{"compound": "loss of one H atom from adsorbed CHCHCH to the surface, forming CHCHC* and H*, on Si-terminated TiSi2 (C54) (111)", "method": "harmonic transition-state theory on optB88-vdW//rev-vdW-DF2", "remark": "the same calculation in rev-vdW-DF2 missed its lab check on barriers", "log10 of the forward rate constant in s⁻¹ at 200 °C": -0.9, "log10 of the forward rate constant in s⁻¹ at 300 °C": 1.6, "log10 of the forward rate constant in s⁻¹ at 400 °C": 3.4, "common logarithm of the rate constant of the back reaction in s⁻¹ per site, at 300 °C and unit coverages": 4.2}
{"compound": "formation of adsorbed 1,3-cyclohexadiene and H* from cyclo[CH2CH2CH2CHCHCH]* on Ru(10-11)", "system": "chd: 1,3-cyclohexadiene", "method": "harmonic transition-state theory on rev-vdW-DF2", "remark": "this method missed its lab check on barriers", "log10 of the forward rate constant in s⁻¹ at 200 °C": 13.0, "log10 of the forward rate constant in s⁻¹ at 300 °C": 13.1, "log10 of the forward rate constant in s⁻¹ at 400 °C": 13.1, "common logarithm of the rate constant of the back reaction in s⁻¹ per site, at 300 °C and unit coverages": 8.0}
{"compound": "SiHOC(CH3)(CHC(CH3)(O))(a) → SiOC(CH3)(CHC(CH3)(O))(a) + H(a) on iridium(211)", "method": "harmonic transition-state theory on rev-vdW-DF2", "remark": "this method missed its lab check on barriers", "log10 of the forward rate constant in s⁻¹ at 200 °C": 5.7, "log10 of the forward rate constant in s⁻¹ at 300 °C": 7.0, "log10 of the forward rate constant in s⁻¹ at 400 °C": 8.0, "common logarithm of the rate constant of the back reaction in s⁻¹ per site, at 300 °C and unit coverages": -2.7}
{"compound": "splitting of surface-bound AlH2(acac) into AlH2 and acac adsorbates on the Al3Sc(111) surface terminated by aluminum and scandium", "system": "acac: acetylacetonate", "method": "harmonic transition-state theory on rev-vdW-DF2", "remark": "this method missed its lab check on barriers", "log10 of the forward rate constant in s⁻¹ at 200 °C": 10.2, "log10 of the forward rate constant in s⁻¹ at 300 °C": 10.7, "log10 of the forward rate constant in s⁻¹ at 400 °C": 11.1, "common logarithm of the rate constant of the back reaction in s⁻¹ per site, at 300 °C and unit coverages": 9.0, "log10 of the fraction of gas-phase collisions with the surface that lead to reaction at 300 °C": 0.0}